Calculated properties

r2SCANh predicts that Hf15Ti7RuWO48 (space group Cmm2) has a theoretical E_g of 1.6 eV.

HSE gives BaLaAlTiO6 (space group Pmmm) a theoretical E_g of 3.8 eV.

r²SCAN gives SrNbON (space group P63mc) a formation energy per atom of -1.8 eV atom⁻¹.

r²SCAN predicts that Sc3Ru4Al12 (space group P63/mmc) has a compression modulus of 135 GPa.

r2SCAN+D4 predicts that Ta5SeS2 (space group P4/nmm) has an average volume per atom of 18 A^3/atom.

HSE predicts that MgTiV4O9 (space group P-3) (remark: the magnetic order is undecided) has a net magnetization of 0.0 Bohr magnetons per atom.

r²SCAN predicts that the (11-20) surface of HfTa2Nb2W12Os2 (space group R-3m) has an E_surf of 3.3 J m⁻².

r²SCAN gives the (103) LuBi3O6 surface (space group I-42m) an E_surf of 0.6 J m⁻².

r2SCAN+D4 gives Hf3Te2 (space group I4/mmm) a theoretical E_g of 0.0 eV.

r²SCAN gives the (211) Y2RuIr surface (space group Fm-3m) a work function φ of 3.2 eV.

r²SCAN predicts that the (311) ZrWCo4 surface (space group F-43m) has an E_surf of 2.6 J m⁻².

HSE predicts that Al2SiCN2 (space group Cmc21) has a net magnetization of 0.0 Bohr magnetons per atom.

r2SCAN+rVV10 gives the (110) surface of Al4BiSb3 (space group I-42m) an E_surf of 0.7 J m⁻².

HSE gives Na2AgAs (space group Cmcm) a theoretical direct band gap of 1.25 eV.

r2SCAN+rVV10 gives CuAu-ordered AgInSe2 (space group P-4m2) a modulus of rigidity (G) of 12 GPa and an elastic modulus (E) of 34 GPa.

r²SCAN predicts that ScFe3Si2 (space group P6/mmm) has a volumetric mass density of 5.54 g/cm3, an energy above the lowest-energy combination of other phases of 6 meV atom⁻¹, an atomisation energy per atom of 5.03 eV atom⁻¹ and a DOS(E_F) of 0.17 per eV per atom.